| formula | space group | system | theory | remark | result |
|---|---|---|---|---|---|
| InGaPAs | P2 | neutral In-on-As antisite (site 2 of 2), 24-atom cell, from the pure elements | PET-OMat-S (machine-learned potential) | - | formation energy 2.04 eV |
| MgCdZn2Se4 | Pmm2 | - | HSE06 | - | computed widest gap near the Fermi level 2.266 eV; computed gap between filled and empty levels 2.266 eV |
| Hf5Pt3 | P63/mcm | neutral V(Hf) center (5-fold site), supercell size: 32 atoms, chemical potential limit: Hf-rich | HSE06 | doubtful: it includes the strain energy of another functional's geometry | formation energy 3.82 eV |
| kesterite-type Cu2ZnSnS4 | - | Cr(Zn) center, 1 in every 4 substituted | HSE06 | - | computed widest gap near the Fermi level 0.254 eV; computed gap between filled and empty levels 0.000 eV; net spin moment of the cell 3.999 μB; largest spin moment on one atom 3.731 μB |